PBEsol0 run on BInNP (P3m1), under 10 GPa pressure finished: calculated smallest direct gap = 1.569 eV
M06-SX run on AgTlTe (Cmcm) (remark: doubtful) finished: calculated smallest direct gap = 1.155 eV
HSE06 run on As2CaMg3N6 (P1) finished: calculated smallest direct gap = 4.066 eV
evGW@r²SCAN run on TlTaF6 (thallium tantalum fluoride) (R-3m) finished: calculated smallest direct gap = 10.31 eV